crystal	space group	functional	computed minimum direct band gap [eV]
Mg3SSe2	Immm	DSH	3.268